Computed values

## Hf3ZrO8 (P1), (10-1) surface, ending in 2 O over O and Hf and, on the other side, ending in 2 O over O and Zr
r2SCAN results
mean surface energy: 1.76 J/m²
filled surface states above valence top: 0.47 eV
mean tensile surface stress averaged over directions: -0.7 N/m

## YSi3N5 (P212121), N vacancy, site 4a at 0.18 0.7 0.7
HSE06 results
remark: further charges may be stable
transition level above valence band (+3/+1): 1.30 eV
transition level below conduction band (+3/+1): 3.85 eV
transition level above valence band (+1/-1): 3.60 eV
transition level below conduction band (+1/-1): 1.55 eV
transition level above valence band (-1/-3): 4.86 eV
transition level below conduction band (-1/-3): 0.28 eV